Computed values

Crystal	Space group	Method	Density of states within about 0.2 eV of the Fermi energy [states/eV per atom]
tetragonal Ir$_2$SrP$_2$	I4/mmm, tetragonal	DFT (r2SCAN)	0.376